First-principles data

Calculations on the (110) face of L21 Ru2CrSi (film thickness 8.3 Å) with GGA-PBE (remark: not the ground state) yield a near-Fermi-level density of states (DOS, window half-width ≈ 0.2 eV) of 0.890 states/eV per atom, a spin polarization P close to the Fermi level of 51.99 % and a largest local magnetic moment (spin contribution) of 2.196 μB.
With PET-MAD-S 1.6 (machine-learned potential), we obtain for GaSb (gallium antimonide) a volume of 29 Å³/atom.
Calculations on the (10-11) face of AlB2-type ScB2 (film thickness 10.7 Å) with DFT-LDA yield a calculated electronic band gap of 0.0 eV. As measured, bulk ScB2 (P6/mmm) has a band gap of 0 eV (a metal, no gap).
Calculations on a sheet of Sb2SeTe2 (R3m) (1 layer) with DFT-LDA yield an electron effective mass of 0.10 m0.
With DFT-LDA, we obtain for a neutral nitrogen vacancy in cubic GaN (simulation box of 32 atoms) a calculated widest band gap in the vicinity of the Fermi level of 2.553 eV and a calculated occupied-unoccupied gap of 0.000 eV. In the lab, undoped GaN (zincblende, F-43m) shows a band gap of 3.3 eV (low temperature).
Calculations on the (10-10) surface of Pt2Al3 (P-3m1) (14.6 Å film) with rSCAN yield a calculated electronic band gap of 0.0 eV.
With Stillinger-Weber (force field), we obtain for Cd2Zn3S3Se2 (R3m) (remark: without LO-TO splitting) a maximum zone-center phonon frequency (no LO-TO splitting) of 444 cm^-1.
Calculations on neutral antisite tantalum on the molybdenum sublattice (site 1 of 2) in trigonal TaMoN2 (tantalum molybdenum nitride) (P-3m1) (relative to the pure elements, supercell of 32 atoms) with GGA-PBE yield a formation energy of -1.1 eV.
With PET-OMAD-S+D3(BJ) (machine-learned potential), we obtain for trigonal ordered In0.5Ga0.5S0.5Se0.5 (P3m1) a formation enthalpy of -0.5 eV atom⁻¹.
Calculations on the (110) face of CsCl-type PbLi (film thickness 17.6 Å) with GGA-PBE (remark: doubtful) yield a near-Fermi-level density of states (DOS, window half-width ≈ 0.2 eV) of 0.329 states/eV per atom.
Calculations on substitutional bismuth on the tin site (4-fold site) in cubic Sn5C3 (tin carbide) (P-43m) (1-in-20 replacement) with optB86b-vdW yield a near-Fermi-level density of states (DOS, window half-width ≈ 0.4 eV) of 0.267 states/eV per atom.
Calculations on a sheet of In3TeSeS (Cm) (1 layer) with DFT-LDA yield a calculated minimum direct band gap of 1.409 eV.